According to DFT-r2SCAN, a Ga atom (bonded to 4 O; 3.12 Å from the defect) at interstitial H (charge -1; as H on metal; nearest metals In at 1.9 Å, Ga at 2.0 Å, Zn at 2.6 Å, Ga at 3.1 Å and Zn at 3.4 Å) in amorphous InGaZnO4 (remark: such values missed their lab check; a learned potential made the glass; usually not the lowest form at this charge) has a quadrupole coupling C_Q of ⁷¹Ga of 22.4 MHz and a field-gradient asymmetry η of 0.09. At the HSE06 on r2SCAN geometries level, a Ga atom (bonded to 4 O; 3.84 Å from the defect) at interstitial H (charge +1; as a hydroxyl; nearest metals Ga at 2.3 Å, Ga at 2.6 Å, Ga at 2.7 Å, Ga at 2.8 Å and Ga at 2.9 Å) in amorphous Ga2O3 (remark: such values missed their lab check; a learned potential made the glass; includes a lasting rearrangement of the glass) shows a quadrupole coupling C_Q of ⁷¹Ga of -21.9 MHz.